Computed values

Task: estimate the r2SCAN+rVV10 with HSE06 band edges result for a S substitutional on P in Sr3P4 (space group Fdd2, orthorhombic) (Wyckoff 16b, (x, y, z) = (0.09, 0.17, 0.99)).
Answer: 0–0 transition energy for hole capture starting from charge state -1 0.94 eV, Franck-Condon shift dFC for capture of a hole by a center of charge -1 0.27 eV, mean energy of the phonons coupled to hole capture by a centre of charge -1 30 meV, lower-bound estimate of the Huang–Rhys parameter S for hole trapping in charge state -1 9.0, classical NMP hole-capture barrier (initial charge state -1) 0.42 eV and PL peak position for radiative hole capture by the -1 charge state 0.67 eV